compound; symmetry; method; remark; result
K5Sr2Sb3; I4/mmm; PBE+D4; -; hole mass (harmonic mean over directions) 0.496 m_e
HfSnSi₂O₈; P1; GGA-PBE; doubtful; hole mass (harmonic mean over directions) 3.485 m_e
Na3BS3; C2/c; LDA; -; hole mass (harmonic mean over directions) 1.626 m_e
Ge₂SnN₄; P2₁/m; GGA-PBEsol; doubtful; hole mass (harmonic mean over directions) 5.091 m_e
SnGeSi8; P1; GGA-PBE; -; hole mass (harmonic mean over directions) 0.198 m_e
Sn2SiGeO8; Immm; GGA-PBE; -; "hole mass (harmonic mean over directions) 1.408 m_e; shear modulus (Hill average) 108.0 GPa; Young's modulus (Hill average) 275.3 GPa; highest zone-centre vibration of the computed cell 773.1 cm⁻¹; energy of mixing from SnGeO4 and SnSiO4 in the Cmmm structure 3.166 meV/atom"
Al₆As₃SbP₂; Cm; GGA-PBEsol; doubtful; hole mass (harmonic mean over directions) 0.280 m_e
NaLiI₆O₁₆; P-4; r²SCAN; doubtful; hole mass (harmonic mean over directions) 2.928 m_e